First-principles data

compound, space group, case, functional, remark, result
(115) tetragonal Al13Ti5Hf2 surface, P4/mmm, -, r²SCAN, -, specific surface energy 1.42 J/m²
hexagonal Zr2Y, P6/mmm, species: H2, r²SCAN, -, negative of the reaction energy for H2 uptake 2.40 eV per molecule; first-step H2 uptake by mass 0.74 %
tetragonal Sc2ON, I41/amd, -, PBEsol, -, magnetic moment 0.00 μB/atom
orthorhombic Ac3CBi, Pnma, -, r²SCAN, -, calculated density 9.24 g/cm^3; formation energy ΔEcp relative to the most competing phases 114 meV per atom; cohesive energy of the solid 4.58 eV atom⁻¹
Mo2Se3S4, C2, (001) surface, r²SCAN+rVV10, -, specific surface energy 0.14 J/m²
(21-31) rhombohedral W6CaO12 surface, R-3, -, r²SCAN, perhaps lowered by a distortion, specific surface energy 1.41 J/m²
rhombohedral NiBaF6, R-3m, -, r²SCAN+U, -, modulus of rigidity (G) 26 GPa; modulus of elasticity 67 GPa
Cd27Te19Se8, F-43m, -, r²SCAN+rVV10, -, calculated density 5.71 g/cm^3; formation energy ΔEcp relative to the most competing phases 58 meV per atom; cohesive energy of the solid 2.47 eV atom⁻¹
monoclinic LiBiO4H2, P21/c, -, r²SCAN+rVV10, -, theoretical band gap 1.38 eV
Ag5Nb8O24, P222, -, r²SCAN, -, formation enthalpy -2.21 eV atom⁻¹
Na2Th2Ir5Si5, P4/mmm, -, r²SCAN+rVV10, -, formation enthalpy -0.93 eV atom⁻¹
hexagonal TaBiSe2, P-6m2, -, r²SCAN+rVV10, -, magnetic moment 0.00 μB/atom